Within r2SCAN with HSE06 band edges, nitrogen on the tellurium site (N_Te) in CuYTeS (space group P2_1/c, monoclinic) (in the growth environment that most promotes this defect) is found to have a defect formation energy ΔHD,q (q = 0, EF = EV) of 3.09 eV and a defect formation energy ΔHD,q (q = -1, EF = EV) of 3.10 eV.
The (101) facet of tetragonal barium tungsten oxide (Ba-terminated, with O beneath, from the bulk band edges) was studied in r2SCAN meta-GGA, where its electron affinity (EA) equals 0.66 eV.
Within HSE06 hybrid DFT, a random alloy of Ga0.208Al1.792O3 (space group R-3c) is found to have a calculated band gap including spin-orbit coupling of 7.46 eV, a calculated minimum vertical gap between the valence and conduction bands of 7.47 eV and a calculated band-gap bowing of 3.88 eV.
Antisite indium on the cadmium sublattice (In_Cd) in InCdAgS3 (space group Cm, monoclinic) (in the growth environment that most promotes this defect) was studied in r2SCAN+rVV10 with HSE06 band edges, where its formation energy with the Fermi level at midgap equals 0.23 eV.
Within HSE06 hybrid DFT, a calcium vacancy (V_Ca) in anhydrous calcium tartrate (C4H4CaO6) (space group C2/c, monoclinic) (remark: further charges may be stable) is found to have a (0/2−) thermodynamic transition level above the valence band edge of 3.03 eV and a (0/2−) thermodynamic transition level below the conduction band edge of 3.28 eV.
Within HSE06 hybrid DFT, a silicon vacancy (V_Si) in orthorhombic silicon diarsenide (Wyckoff site 4h, x = 0.19, y = 0.76, z = 0.5) is found to have a (0/−) thermodynamic transition level above the valence band edge of 0.46 eV, a (0/−) thermodynamic transition level below the conduction band edge of 1.04 eV, a (−/2−) thermodynamic transition level above the valence band edge of 1.02 eV and a (−/2−) thermodynamic transition level below the conduction band edge of 0.48 eV.
Within r2SCAN meta-GGA, dilute oxygen on the nitrogen site (O_N) in MoHfN2 (space group Pnma, orthorhombic) (remark: with a chemical potential of -1.09 eV for the replaced atom) is found to have a solution energy relative to the elemental solute of -2.38 eV.
Within r2SCAN meta-GGA, the (100) facet of InCuSr2O3S (space group P4/nmm, tetragonal) (InCuSr2O3S-terminated, with InCuSr2O3S beneath, from the bulk band edges) is found to have an electron affinity (EA) of 2.19 eV.